Q: What does r²SCAN+rVV10 shifted to the HSE06 gap give for NbCs2I2Br4 (I4/mmm)?
A: The calculated excess of the optical onset over the energy gap is 0.45 eV, the optical absorption edge at 10 μm⁻¹ (direct transitions only) is 1.60 eV, the α at 589 nm (direct transitions only) is 0.00 per μm and the theoretical maximum power conversion efficiency of a 0.5 μm thick solar cell from direct absorption is 10.6 %.

Task: estimate the r²SCAN+U result for ZnTi2P3O12 (R-3c).
Answer: m_e* along c 8.1 m0

Q: What does DFT-HSE06 give for GaIrMnV (I-4m2)?
A: The calculated energy gap is 0.00 eV.

Q: What does DFT-r2SCAN give for Ta5Mo2 (C2/m)?
A: The CIELAB lightness L* is 78, the CIE 1976 a* coordinate is 0.00, the b* is 2 and the CIELAB chroma is 2.